According to HSE06, as a correction to r2SCAN+rVV10, a Ga2GeSe(110) slab (space group I-42d) has a HSE06 ionisation potential (IP) of 5.21 eV and an EA (HSE06, most stable surface) of 3.83 eV.
At the HSE06, as a correction to r2SCAN+U+rVV10 level, a Tl2Mn3F8(100) slab (space group C2/m) shows a HSE06 ionisation potential (IP) of 5.39 eV and an EA (HSE06, most stable surface) of 1.15 eV.
At the HSE06, as a correction to r2SCAN+rVV10 level, the (102) surface of defect chalcopyrite HgGa2Se4 (space group I-4) (atoms: as cut, against: GaAs) shows a HSE06 ionisation potential (IP) of 5.94 eV and a HSE06 electron affinity of 4.17 eV.
At the HSE06, as a correction to r2SCAN+rVV10 level, a Te2SO7(010) slab (space group Pmn21) shows a HSE06 ionisation potential (IP) of 9.18 eV and a HSE06 electron affinity of 4.16 eV.
At the HSE06, as a correction to r2SCAN+rVV10 level, the (0001) surface of rhombohedral Bi2Se3 (space group R-3m) shows a HSE06 ionisation potential (IP) of 5.95 eV and a HSE06 electron affinity of 5.07 eV.
At the HSE06, as a correction to r2SCAN level, the (001) surface of Ruddlesden-Popper Sr2TiO4 (space group I4/mmm) shows a HSE06 ionisation potential (IP) of 4.74 eV and a HSE06 electron affinity of 1.22 eV.
At the HSE06, with the vacuum from r2SCAN+rVV10 level, an AgBiW2O8(110) slab (space group C2/m) shows a HSE06 ionisation potential (IP) of 7.31 eV and an EA (HSE06, most stable surface) of 3.45 eV.
According to HSE06, as a correction to r2SCAN+rVV10, a stannite Cu2CdSiTe4(001) slab has a HSE06 ionisation potential (IP) of 4.94 eV and a HSE06 electron affinity of 3.52 eV.
At the HSE06, as a correction to r2SCAN+rVV10 level, a FeMoO4(010) slab (space group P-1) shows a HSE06 ionisation potential (IP) of 5.24 eV and an EA (HSE06, most stable surface) of 3.34 eV.
At the HSE06, as a correction to r2SCAN+rVV10 level, the (10-1) surface of MgIn2Te2Se2 (space group C2) shows a HSE06 ionisation potential (IP) of 6.39 eV and an EA (HSE06, most stable surface) of 4.45 eV.
At the HSE06, as a correction to r2SCAN+rVV10 level, a chalcopyrite AgInTe2(110) slab shows a HSE06 ionisation potential (IP) of 5.45 eV and a HSE06 electron affinity of 4.46 eV.
According to HSE06, as a correction to r2SCAN+rVV10, a Na2MnF8(001) slab (space group Pnma) (remark: the crystal distorts in a learned potential) has a HSE06 ionisation potential (IP) of 10.00 eV and an EA (HSE06, most stable surface) of 7.98 eV.